First-principles data

[HSE06] AlAuTi (I4mm): computed band-gap energy = 0.00 eV